DD-PBE0 gives one added water molecule (whole or as two hydroxyls) in amorphous In-Ga-Zn oxide (In:Ga:Zn = 1:3:2) (at a site beside a void where it rests at charge 0 as two hydroxyls, with O bonded to Ga at 1.81 Å, Zn at 1.97 Å, and O bonded to Ga at 1.91 Å, Ga at 2.05 Å, Zn at 2.24 Å) (remark: a learned potential made the glass; not checked against measurements, and a related check on crystals missed; one site in one model) an energy as two hydroxyls less that as the whole molecule of -0.24 eV.

HSE gives Al_Si-Vac_O in alpha-quartz silicon dioxide (charge 0, spin 1/2, about C1 symmetry, nucleus: O with 2 Si at 1.60 to 1.62 Å, 1.6 Å from the atom with the most spin, the lower in isotropic coupling's size of 2 such) (remark: this charge is never the stable one) an isotropic ¹⁷O hyperfine coupling a of -37.6 MHz, an axial ¹⁷O hyperfine coupling b (A∥ = a + 2b) of -12.0 MHz, a quadrupole coupling eQVzz/h of ¹⁷O of -5.36 MHz, a field-gradient asymmetry η of 0.42, a net spin on the atom (in its Voronoi cell) of 0.070 electrons and a net s spin on the atom (in its PAW sphere) of 0.005 electrons.

RPBE gives O at the Σ3 (111)[1-10] symmetric tilt grain boundary in fcc Rh (one solute atom per 0.75 nm²) (remark: the same calculation in r2SCAN missed its lab check) a segregation energy from an interstitial site in bulk Rh (negative if bound) (most stable site) of -0.03 eV.

HSE gives Al on Hf's site in monoclinic HfO2 in P21/c (charge 0, spin 1/2, about C1 symmetry, nucleus: O with 1 Al at 1.93 Å and 2 Hf at 2.02 to 2.04 Å, 2.66 Å from the atom with the most spin) (remark: a lower, rearranged state exists) a principal ¹⁷O hyperfine value (smallest in size) of 1.60 MHz, a principal ¹⁷O hyperfine value (middle in size) of 1.69 MHz, a principal ¹⁷O hyperfine value (largest in size) of -10.3 MHz and a core-polarization part of the isotropic ¹⁷O hyperfine coupling of 3.06 MHz.

rev-vdW-DF2 gives the reaction TiCl* + H* → Ti* + HCl* on Si-terminated C54-TiSi2(111) (remark: this method missed its lab check) an activation barrier from the separately adsorbed reactants of 2.23 eV.

LAK gives ScCuSi in P6̄2m (r2SCAN-relaxed structure) a product ρλ of resistivity and mean free path (constant mean free path, along a) of 62.9 ×10⁻¹⁶ Ω m², a product ρλ of resistivity and mean free path (constant mean free path, along c) of 27.7 ×10⁻¹⁶ Ω m² and a product ρλ of resistivity and mean free path (constant mean free path, from the conductivity's mean over directions) of 44.2 ×10⁻¹⁶ Ω m².

transition-state theory on r2SCAN+rVV10 gives the reaction O-AlMe(OiPr)* → O-AlMe(OH)* + MeCH=CH2 (alkene elimination; following O-H* + AlMe2(OiPr) → O-AlMe(OiPr)* + CH4; the grafted Al is bonded to one O and one OH of the surface) on hydroxylated α-Al2O3(0001), with 15.3 bridging OH per nm² (1.37 nm² cell) (remark: not checked against measurements) a log10 of the rate constant of crossing the barrier in s⁻¹ (100 °C) of -14.5, a log10 of the rate constant of crossing the barrier in s⁻¹ (200 °C) of -8.7, a log10 of the rate constant of crossing the barrier in s⁻¹ (300 °C) of -5.0 and a log10 of the rate constant of crossing the barrier in s⁻¹ (400 °C) of -2.3.

r2SCAN+rVV10 predicts that an N atom (bonded to H, C and N) of intact adsorbed benzotriazole on bare Ir(111) (coverage 0.98 per nm²) has a bond length N-H of 1.02 Å, a bond length N-C of 1.39 Å, a bond length N-N of 1.40 Å and a height above the adsorbate-free surface's top heavy atom of 2.6 Å.